DFT results

| Formula | System | Theory | Remark | Result |
|---|---|---|---|---|
| the aqueous cleavage of the Ti-O bond of Ti(OH)3-OTi(OH)3 (a cluster model of TiO2) by HF2⁻ | 1 further explicit water, etchant at 1 mol/L, a path on which the metal first binds the new group | ωB97M-V/SMD//B3LYP-D4 | this method missed its lab check; the metal has fewer neighbors than in many solids, so may react far more easily than its film; the metal may hold too few waters; with so few waters the barrier may be far off; ωB97M-V's barriers on metals are below measured ones; forms with a further bridge, which can be much lower, were left out | Gibbs free energy barrier at 25 °C (largest rise from the reactants or any preceding minimum) 44.3 kJ/mol; log10 of the per-bond transition state theory rate in s⁻¹ at 25 °C in 1 M etchant 5.0 |
| cleavage of the Sc–O bond by HCl in water for the Sc(OH)F(H<sub>2</sub>O)-OSc(OH)<sub>2</sub>(H<sub>2</sub>O) cluster model of Sc<sub>2</sub>O<sub>3</sub> | 3 additional explicit water molecules, 1 M preassociated etchant, incoming ligand binds to the metal first | LC-ωPBE-D3(BJ)/SMD//B3LYP-D4 | this method missed its lab check; the metal has fewer neighbors than in many solids, so may react far more easily than its film; the metal may hold too few waters; ωB97M-V's barriers on metals are below measured ones; forms with a further bridge, which can be much lower, were left out | Gibbs free energy barrier at 25 °C (largest rise from the reactants or any preceding minimum) 50.9 kJ/mol; log10 k (Eyring, per bond, k in s⁻¹, 25 °C, 1 M preassociated etchant) 3.9 |